DFT results

A defect pair of a C interstitial defect and a substitutional Sn atom in Si-I (charge -1, spin 1/2, about Cs symmetry, nucleus: Si with 4 Si at 2.33 to 2.36 Å, 3.72 Å from the atom with the most spin, mean of 2 alike) was studied in hybrid DFT (HSE06) (remark: probably depends on the cell's size; the isotropic part lacks core polarization), where its ²⁹Si principal hyperfine coupling constant (smallest in magnitude) equals -18.7 MHz, its ²⁹Si hyperfine parameter A<sub>2</sub> (principal values ordered by magnitude) equals -19.7 MHz and its silicon-29 hyperfine interaction along the principal axis of strongest coupling equals -27.1 MHz.

Within hybrid DFT (HSE06), a C vacancy in 4H-SiC (4H polytype, charge +1, spin 1/2, on the quasi-cubic site of C, about Cs symmetry, nucleus: Si with 4 C at 1.88 to 1.89 Å, 5.1 Å from the atom with the most spin) (remark: the isotropic part lacks core polarization) is found to have a ²⁹Si principal hyperfine coupling constant (smallest in magnitude) of -12.7 MHz, a ²⁹Si hyperfine parameter A<sub>2</sub> (principal values ordered by magnitude) of -13.5 MHz and a silicon-29 hyperfine interaction along the principal axis of strongest coupling of -16.1 MHz.